Simulation summary

With ωB97M-V/SMD//B3LYP-D4, we obtain for first intermediate, acid hydrolysis (H₃O⁺, aq.) of the Si-N bond of SiF₃-NHSiH₃, silicon nitride cluster (2 further explicit waters, etchant at 1 mol/L, associative path; at this point: adduct) a Si-N Wiberg bond order (bond to the leaving group) of 0.74, an intrinsic atomic orbital charge on the central Si of 2.00 e, an intrinsic atomic orbital charge on the leaving N of -1.17 e and a Si-O Wiberg bond order (new bond) of 0.37.
Calculations on the first intermediate in the aqueous cleavage of the Si-N bond of Si(NHSiH3)2(NH2)-NH2 (a cluster model of silicon nitride) by two HF (3 further explicit waters, etchant at 1 mol/L, its parts already together, associative path; at this point: adduct) with ωB97M-V/SMD//B3LYP-D4 yield a Si-N Wiberg bond order (bond to the leaving group) of 0.42, an intrinsic atomic orbital charge on the central Si of 1.76 e, an intrinsic atomic orbital charge on the leaving N of -0.76 e and a Si-F Wiberg bond order (new bond) of 0.46.
With ωB97M-V/SMD//B3LYP-D4, we obtain for the second transition state for H₃PO₄-assisted hydrolysis of the Si–N bond in the SiCN cluster model Si(OH)₃-N(CH₃)SiH₃ in aqueous solution (3 further explicit waters, etchant at 1 mol/L, associative path; at this point: H transfer) a Si-N Wiberg bond order (bond to the leaving group) of 0.41, an intrinsic atomic orbital charge on the central Si of 1.84 e and an intrinsic atomic orbital charge on the leaving N of -0.78 e.
With ωB97M-V/SMD//B3LYP-D4, we obtain for TS-1 of the aqueous acid-hydrolysis cleavage of the Si–N bond of SiF₃–N(SiH₃)₂ (cluster representing Si3N4) with H₃O⁺ (6 further explicit waters, etchant at 1 mol/L, associative path; at this point: Si-O forms) a Si-N Wiberg bond order (bond to the leaving group) of 0.80, an intrinsic atomic orbital charge on the central Si of 2.01 e, an intrinsic atomic orbital charge on the leaving N of -1.35 e and a Si-O Wiberg bond order (forming bond) of 0.20.
With ωB97M-V/SMD//B3LYP-D4, we obtain for TS3 for H2O-mediated Si-N bond rupture in SiF₃-NHCH₃, a cluster representing SiCN, in aqueous solution (3 further explicit waters, in pure water, associative path; at this point: 2 H transfers) a Si-N Wiberg bond order (bond to the leaving group) of 0.69, an intrinsic atomic orbital charge on the central Si of 1.96 e and an intrinsic atomic orbital charge on the leaving N of -0.84 e.
Calculations on the fourth transition state in the aqueous cleavage of the Si-N bond of Si(OH)2-NH in the ring Si(OH)2NH(SiH2NH) (a cluster model of silicon nitride) by water (helped by H3PO4) (3 further explicit waters, etchant at 1 mol/L, associative path; at this point: H transfer) with ωB97M-V/SMD//B3LYP-D4 yield a Si-N Wiberg bond order (bond to the leaving group) of 0.39, an intrinsic atomic orbital charge on the central Si of 1.79 e and an intrinsic atomic orbital charge on the leaving N of -0.95 e.
Calculations on the second transition state in the aqueous cleavage of the Si-N bond of Si(OPO(OH)2)(OH)2-NHSiH3 (a cluster model of nitride in phosphoric acid) by water (helped by NH3) (3 further explicit waters, etchant at 1 mol/L, associative path; at this point: Si-N breaks) with ωB97M-V/SMD//B3LYP-D4 yield a Si-N Wiberg bond order (bond to the leaving group) of 0.13, an intrinsic atomic orbital charge on the central Si of 1.90 e and an intrinsic atomic orbital charge on the leaving N of -1.00 e.
Calculations on the second intermediate of the SiF₃–NHSiF₃ cluster (modelling silicon nitride) during acid hydrolysis of its Si–N bond with H₃O⁺ in water (3 further explicit waters, etchant at 1 mol/L, associative path; at this point: adduct) with ωB97M-V/SMD//B3LYP-D4 yield a Si-N Wiberg bond order (bond to the leaving group) of 0.72, an intrinsic atomic orbital charge on the central Si of 1.99 e, an intrinsic atomic orbital charge on the leaving N of -1.23 e and a Si-O Wiberg bond order (new bond) of 0.65.
With ωB97M-V/SMD//B3LYP-D4, we obtain for the second transition state in the aqueous cleavage of the Si-N bond of Si(OPO(OH)2)(OH)2-NHSiH3 (a cluster model of nitride in phosphoric acid) by HF with HCl (3 further explicit waters, etchant at 1 mol/L, its parts already together, associative path; at this point: Si-N breaks) a Si-N Wiberg bond order (bond to the leaving group) of 0.19, an intrinsic atomic orbital charge on the central Si of 1.96 e and an intrinsic atomic orbital charge on the leaving N of -0.98 e.
Calculations on the fourth transition structure for aqueous-phase cleavage of Si-N in SiF₃-NHSi(CH₃)₃ by H₃PO₄, as a cluster model of SiCN (3 further explicit waters, etchant at 1 mol/L, associative path; at this point: H transfer) with ωB97M-V/SMD//B3LYP-D4 yield a Si-N Wiberg bond order (bond to the leaving group) of 0.47, an intrinsic atomic orbital charge on the central Si of 1.92 e and an intrinsic atomic orbital charge on the leaving N of -0.91 e.